Compound  Functional  Shortest interfacial C–Pt bond, adsorbate C to surface Pt [angstrom]  Shortest interfacial O–Pt bond, adsorbate O to surface Pt [angstrom]  Longest C-H bond length in the adsorbate [angstrom]  Length of the C–C bond in the adsorbed state [angstrom]  Length of the C–O bond in the adsorbed state [angstrom]  Length of the O–H bond in the adsorbed state [angstrom]
CH2CH2OH_ads on platinum (111)  rev-vdW-DF2  2.08  2.30  1.11  1.51  1.46  0.98